DFT results

When C-site P adjacent to Si-site vanadium in 4H-carborundum (in its lowest form at each charge) is calculated with hybrid DFT (HSE06) (remark: not checked against measurements), the ΔV_rel (q = +1, EF = EV) is 13.1 Å^3, the charge-state +1 relaxation volume, Fermi level pinned to the conduction band edge is 13.5 Å^3, the dΔE_f/dε for (001) in-plane biaxial strain (positive in tension), q = +1, εF = 0 at the VBM is -499 meV/%, the lowest slope of formation energy vs. tensile strain among defect orientations, uniaxial stress along [100], charge +1, Fermi level at the valence band maximum is -198 meV/% and the max. dE_f/dε over orientations (uniaxial stress ∥ [100], tensile ε > 0, q = +1, EF = E_VBM) is -196 meV/%.
When Cd on Ga's site next to a vacancy of N in wurtzite GaN [P63mc] (in its lowest form at each charge) is calculated with DFT (r2SCAN) (remark: not checked against measurements), the ΔV_rel (q = +2, EF = EV) is 14.9 Å^3, the charge-state +2 relaxation volume, Fermi level pinned to the conduction band edge is 26.3 Å^3, the dΔE_f/dε for (001) in-plane biaxial strain (positive in tension), q = +2, εF = 0 at the VBM is -325 meV/%, the lowest slope of formation energy vs. tensile strain among defect orientations, uniaxial stress along [100], charge +2, Fermi level at the valence band maximum is -142 meV/% and the max. dE_f/dε over orientations (uniaxial stress ∥ [100], tensile ε > 0, q = +2, EF = E_VBM) is -93 meV/%.
When interstitial C (C_i) in trigonal niobium subnitride (Nb2N) [No. 162] (another low site, C takes a site of N and pushes that atom out, C next to 6 Nb and 1 N, host N displaced off the lattice sites, 0.14 Å from the nearest ideal N site) is calculated with DFT (r2SCAN) (remark: rough, from a coarse k-mesh), the trace of the relaxation volume tensor is 4.0 Å^3.
When the Ge-Ge pair (Ge_Al–Ge_Al) in aluminium nitride (AlN) (in its lowest form at each charge) is calculated with DD-r²SCAN (remark: the pair may not be bound; not checked against measurements), the ΔV_rel (q = +2, EF = EV) is 1.4 Å^3, the charge-state +2 relaxation volume, Fermi level pinned to the conduction band edge is 15.5 Å^3, the dΔE_f/dε for (001) in-plane biaxial strain (positive in tension), q = +2, εF = 0 at the VBM is 197 meV/% and the dE^f/dε under [100] uniaxial tension, charge state +2, EF = EV is 70 meV/%.
We ran DFT (r2SCAN) on Ga-site Hf (Hf_Ga) in gallium monophosphide (GaP) (in its lowest form at each charge) (remark: not checked against measurements) and found that its ΔV_rel (q = +1, EF = EV) is 13.0 Å^3, its charge-state +1 relaxation volume, Fermi level pinned to the conduction band edge is 10.0 Å^3, its dΔE_f/dε for (001) in-plane biaxial strain (positive in tension), q = +1, εF = 0 at the VBM is -82 meV/% and its dE^f/dε under [110] uniaxial tension, charge state +1, EF = EV is -40 meV/%.
When Mg-site Rh (Rh_Mg) in magnesium monoxide (MgO) (in its lowest form at each charge) is calculated with hybrid DFT (HSE06) (remark: not checked against measurements), the ΔV_rel (q = -1, EF = EV) is 9.0 Å^3 and the charge-state -1 relaxation volume, Fermi level pinned to the conduction band edge is -1.3 Å^3.
When Si on In's site next to a vacancy of P in zinc-blende InP [F-43m] (in its lowest form at each charge) is calculated with DD-r²SCAN (remark: the pair may not be bound), the ΔV_rel (q = +2, EF = EV) is -3.3 Å^3, the charge-state +2 relaxation volume, Fermi level pinned to the conduction band edge is 24.8 Å^3, the dΔE_f/dε for (001) in-plane biaxial strain (positive in tension), q = +2, εF = 0 at the VBM is 13 meV/%, the lowest slope of formation energy vs. tensile strain among defect orientations, uniaxial stress along [110], charge +2, Fermi level at the valence band maximum is -8 meV/% and the max. dE_f/dε over orientations (uniaxial stress ∥ [110], tensile ε > 0, q = +2, EF = E_VBM) is 21 meV/%.
We ran DFT (PBEsol) on interstitial Zn (Zn_i) in aluminium arsenide (AlAs) (in the lowest form on its migration path) (remark: a rival form or path lies close; not checked against measurements) and found that its Ω_rel at q = 0 is 11.4 Å^3.
We ran DD-r²SCAN on the Sb-Se pair (Sb_Si–Se_Si) in elemental silicon (Si) (in its lowest form at each charge) and found that its ΔV_rel (q = +1, EF = EV) is 16.1 Å^3, its charge-state +1 relaxation volume, Fermi level pinned to the conduction band edge is 13.4 Å^3, its dΔE_f/dε for (001) in-plane biaxial strain (positive in tension), q = +1, εF = 0 at the VBM is -126 meV/%, its lowest slope of formation energy vs. tensile strain among defect orientations, uniaxial stress along [110], charge +1, Fermi level at the valence band maximum is -98 meV/% and its max. dE_f/dε over orientations (uniaxial stress ∥ [110], tensile ε > 0, q = +1, EF = E_VBM) is -21 meV/%.
When interstitial Ga (Ga_i) in α-beryllium monoxide (in the lowest form on its migration path) is calculated with DFT (r2SCAN) (remark: not checked against measurements), the ΔV_rel (q = +3, EF = EV) is 16.9 Å^3 and the charge-state +3 relaxation volume, Fermi level pinned to the conduction band edge is 40.7 Å^3.
When the Mg-vacancy pair (Mg_B–V_N) in cubic boron nitride (in its lowest form at each charge) is calculated with DFT (r2SCAN) (remark: not checked against measurements), the ΔV_rel (q = -1, EF = EV) is 6.2 Å^3, the charge-state -1 relaxation volume, Fermi level pinned to the conduction band edge is 5.7 Å^3, the min. slope of formation energy vs. (001) biaxial tensile strain across orientational variants of the defect, q = -1, EF = VBM is -296 meV/%, the biaxial strain coefficient of the defect formation energy ((001) plane, tensile positive), highest value over all orientations, charge state -1, Fermi energy at the valence-band edge is -126 meV/%, the lowest slope of formation energy vs. tensile strain among defect orientations, uniaxial stress along [110], charge -1, Fermi level at the valence band maximum is -207 meV/% and the max. dE_f/dε over orientations (uniaxial stress ∥ [110], tensile ε > 0, q = -1, EF = E_VBM) is -45 meV/%.
When Sr on La's site next to Sr on La's site in rhombohedral LaAlO3 [R-3c] (in its lowest form at each charge) is calculated with DFT (r2SCAN) (remark: rough, as the host's stress is far from linear; the pair may not be bound; not checked against measurements), the ΔV_rel (q = -2, EF = EV) is 0.8 Å^3, the charge-state -2 relaxation volume, Fermi level pinned to the conduction band edge is 2.7 Å^3, the dΔE_f/dε for (001) in-plane biaxial strain (positive in tension), q = -2, εF = 0 at the VBM is 17 meV/%, the lowest slope of formation energy vs. tensile strain among defect orientations, uniaxial stress along [100], charge -2, Fermi level at the valence band maximum is -9 meV/% and the max. dE_f/dε over orientations (uniaxial stress ∥ [100], tensile ε > 0, q = -2, EF = E_VBM) is 14 meV/%.
We ran DFT (r2SCAN) on B on Ge's site next to S on Ge's site in diamond-cubic Ge [Fd-3m] (in its lowest form at each charge) and found that its ΔV_rel (q = +1, EF = EV) is -13.2 Å^3, its charge-state +1 relaxation volume, Fermi level pinned to the conduction band edge is -5.8 Å^3, its dΔE_f/dε for (001) in-plane biaxial strain (positive in tension), q = +1, εF = 0 at the VBM is 77 meV/%, its lowest slope of formation energy vs. tensile strain among defect orientations, uniaxial stress along [110], charge +1, Fermi level at the valence band maximum is 0 meV/% and its max. dE_f/dε over orientations (uniaxial stress ∥ [110], tensile ε > 0, q = +1, EF = E_VBM) is 76 meV/%.
When Ge on La's site next to N on O's site in hexagonal La2O3 [P-3m1] (in its lowest form at each charge) is calculated with hybrid DFT (HSE06) (remark: not checked against measurements), the ΔV_rel (q = +2, EF = EV) is 1.0 Å^3, the charge-state +2 relaxation volume, Fermi level pinned to the conduction band edge is 2.6 Å^3, the dΔE_f/dε for (001) in-plane biaxial strain (positive in tension), q = +2, εF = 0 at the VBM is 134 meV/%, the lowest slope of formation energy vs. tensile strain among defect orientations, uniaxial stress along [100], charge +2, Fermi level at the valence band maximum is -67 meV/% and the max. dE_f/dε over orientations (uniaxial stress ∥ [100], tensile ε > 0, q = +2, EF = E_VBM) is 82 meV/%.
When the Al-F pair (Al_Ge–F_O) in tetragonal germanium(IV) oxide (in its lowest form at each charge) is calculated with DD-r²SCAN (remark: not checked against measurements), the Ω_rel at q = 0 is 0.7 Å^3, the rate of change of formation energy with (001) in-plane biaxial tensile strain at charge 0 is -32 meV/% and the dE_f/dε (uniaxial stress ∥ [100], tensile ε > 0, q = 0) is -8 meV/%.
When Sn on Zn's site next to a vacancy of O in wurtzite ZnO [P63mc] (in its lowest form at each charge) is calculated with DD-r²SCAN (remark: not checked against measurements), the ΔV_rel (q = +2, EF = EV) is 9.8 Å^3, the charge-state +2 relaxation volume, Fermi level pinned to the conduction band edge is 14.8 Å^3, the dΔE_f/dε for (001) in-plane biaxial strain (positive in tension), q = +2, εF = 0 at the VBM is -127 meV/%, the lowest slope of formation energy vs. tensile strain among defect orientations, uniaxial stress along [100], charge +2, Fermi level at the valence band maximum is -38 meV/% and the max. dE_f/dε over orientations (uniaxial stress ∥ [100], tensile ε > 0, q = +2, EF = E_VBM) is -33 meV/%.
When B migration by the interstitial mechanism in V2N [P-31m] (at the highest saddle for diffusion within the (001) plane, B next to 6 V) is calculated with DFT (r2SCAN) (remark: rough, from a coarse k-mesh), the trace of the relaxation volume tensor is 6.6 Å^3.
When Cl on O's site next to a vacancy of O in Cu2O [Pn-3m] (in its lowest form at each charge) is calculated with HSEsol (remark: not checked against measurements), the ΔV_rel (q = +1, EF = EV) is 0.9 Å^3, the charge-state +1 relaxation volume, Fermi level pinned to the conduction band edge is 4.6 Å^3, the min. slope of formation energy vs. (001) biaxial tensile strain across orientational variants of the defect, q = +1, EF = VBM is -3 meV/%, the biaxial strain coefficient of the defect formation energy ((001) plane, tensile positive), highest value over all orientations, charge state +1, Fermi energy at the valence-band edge is 1 meV/%, the lowest slope of formation energy vs. tensile strain among defect orientations, uniaxial stress along [110], charge +1, Fermi level at the valence band maximum is -6 meV/% and the max. dE_f/dε over orientations (uniaxial stress ∥ [110], tensile ε > 0, q = +1, EF = E_VBM) is 4 meV/%.
We ran DD-r²SCAN on the F-N pair (F_O–N_O) in tetragonal zirconium(IV) silicate (ZrSiO4) [No. 141] (in its lowest form at each charge) (remark: not checked against measurements) and found that its ΔV_rel (q = +1, EF = EV) is 3.8 Å^3 and its charge-state +1 relaxation volume, Fermi level pinned to the conduction band edge is 8.1 Å^3.
We ran hybrid DFT (HSE06) on the C-C pair (C_Si–C_Si) in beta-trisilicon tetranitride (in its lowest form at each charge) (remark: the pair may not be bound; not checked against measurements) and found that its Ω_rel at q = 0 is -9.9 Å^3, its rate of change of formation energy with (001) in-plane biaxial tensile strain at charge 0 is 186 meV/%, its dE_f/dε for uniaxial stress ∥ [100] (ε > 0 in tension, q = 0, min. over orientations) is 11 meV/% and its dE_f/dε for uniaxial stress ∥ [100] (ε > 0 in tension, q = 0, max. over orientations) is 124 meV/%.
We ran hybrid DFT (HSE06) on the In-S pair (In_Hf–S_O) in m-hafnium(IV) oxide (in its lowest form at each charge) (remark: not checked against measurements) and found that its ΔV_rel (q = +3, EF = EV) is 15.0 Å^3, its charge-state +3 relaxation volume, Fermi level pinned to the conduction band edge is 15.2 Å^3, its dΔE_f/dε for (001) in-plane biaxial strain (positive in tension), q = +3, εF = 0 at the VBM is -131 meV/% and its dE^f/dε under [100] uniaxial tension, charge state +3, EF = EV is 31 meV/%.
When the P-Ti pair (P_Si–Ti_Hf) in zircon-type hafnium(IV) silicate (in its lowest form at each charge) is calculated with hybrid DFT (HSE06) (remark: not checked against measurements), the ΔV_rel (q = +1, EF = EV) is -8.7 Å^3, the charge-state +1 relaxation volume, Fermi level pinned to the conduction band edge is -4.8 Å^3, the dΔE_f/dε for (001) in-plane biaxial strain (positive in tension), q = +1, εF = 0 at the VBM is 175 meV/%, the lowest slope of formation energy vs. tensile strain among defect orientations, uniaxial stress along [100], charge +1, Fermi level at the valence band maximum is 80 meV/% and the max. dE_f/dε over orientations (uniaxial stress ∥ [100], tensile ε > 0, q = +1, EF = E_VBM) is 86 meV/%.
When the N-Si pair (N_O–Si_Zr) in monoclinic zirconium(IV) oxide (in its lowest form at each charge) is calculated with DD-r²SCAN (remark: not checked against measurements), the ΔV_rel (q = +3, EF = EV) is -4.3 Å^3, the charge-state +3 relaxation volume, Fermi level pinned to the conduction band edge is -3.3 Å^3, the dΔE_f/dε for (001) in-plane biaxial strain (positive in tension), q = +3, εF = 0 at the VBM is -6 meV/% and the dE^f/dε under [100] uniaxial tension, charge state +3, EF = EV is 17 meV/%.
We ran DFT (r2SCAN) on interstitial Pt in cubic Y2O3 [Ia-3] (in the lowest form on its migration path) (remark: a rival form or path lies close; not checked against measurements) and found that its ΔV_rel (q = +2, EF = EV) is 13.8 Å^3 and its charge-state +2 relaxation volume, Fermi level pinned to the conduction band edge is 22.5 Å^3.
When interstitial Ar (Ar_i) in orthorhombic dinickel silicide (Ni2Si) [No. 62] (another low site, Ar takes a site of Si and pushes that atom out, Ar next to 10 Ni and 1 Si, host Si/Ni displaced off the lattice sites, 0.21 Å from the nearest ideal Si site) is calculated with DFT (r2SCAN) (remark: rough, from a coarse k-mesh), the trace of the relaxation volume tensor is 28.8 Å^3.
We ran hybrid DFT (HSE06) on the C-Ga pair (C_O–Ga_Si) in alpha-quartz silicon(IV) oxide (in its lowest form at each charge) (remark: not checked against measurements) and found that its ΔV_rel (q = -1, EF = EV) is 22.7 Å^3 and its charge-state -1 relaxation volume, Fermi level pinned to the conduction band edge is 5.9 Å^3.
We ran hybrid DFT (HSE06) on Ir on Ga's site in beta-Ga2O3 [C2/m] (in its lowest form at each charge) (remark: not checked against measurements) and found that its Ω_rel at q = 0 is 3.5 Å^3, its rate of change of formation energy with (001) in-plane biaxial tensile strain at charge 0 is -73 meV/% and its dE_f/dε (uniaxial stress ∥ [100], tensile ε > 0, q = 0) is -12 meV/%.
When the Al-N pair (Al_C–N_C) in cubic carbon (C) [No. 227] (in its lowest form at each charge) is calculated with hybrid DFT (HSE06), the ΔV_rel (q = -1, EF = EV) is 11.3 Å^3, the charge-state -1 relaxation volume, Fermi level pinned to the conduction band edge is 10.4 Å^3, the min. slope of formation energy vs. (001) biaxial tensile strain across orientational variants of the defect, q = -1, EF = VBM is -642 meV/%, the biaxial strain coefficient of the defect formation energy ((001) plane, tensile positive), highest value over all orientations, charge state -1, Fermi energy at the valence-band edge is -462 meV/%, the lowest slope of formation energy vs. tensile strain among defect orientations, uniaxial stress along [110], charge -1, Fermi level at the valence band maximum is -397 meV/% and the max. dE_f/dε over orientations (uniaxial stress ∥ [110], tensile ε > 0, q = -1, EF = E_VBM) is -218 meV/%.
We ran DFT (r2SCAN) on Mo migration by the vacancy mechanism in Mo3Al [Pm-3n] (self-diffusion) and found that its ΔV_rel (ground state) is -4.1 Å^3 and its relaxation volume at the saddle point is -0.1 Å^3.